1. Fe2Se3S in Pm: DFT (PBE) alloy formation enthalpy from the Pnnm parent compounds FeS$_2$ and FeSe$_2$ 19.77 meV per atom